compound; space group; method; absorptive part ε_2 of the interband dielectric function averaged from 800 to 2500 nm
Y6Sn2BiSe3; C2/m; r²SCAN+rVV10; 9.1
tetragonal Pt2NiGe; I4/mcm; r²SCAN; 35
tetragonal FeRhPt2; P4/mmm; r²SCAN; 47
monoclinic Ca3Mg2Sn4; C2/m; r²SCAN; 10
trigonal Ti8Ga4C3N; P-3m1; r²SCAN; 26
tetragonal Sc2TaIr9; P4/mmm; r²SCAN; 44
orthorhombic Sc6Rh5Sn; Immm; r²SCAN; 41
hexagonal Hf4Ti3; P63/m; r²SCAN; 41
SrMg2Au4Al; R-3m; r²SCAN; 40
orthorhombic YCo2AlC; Cmcm; r²SCAN; 28
tetragonal Rh4Ir4Pt; I4/mmm; r²SCAN; 78
rhombohedral Pd2CuAu; R3m; r²SCAN; 33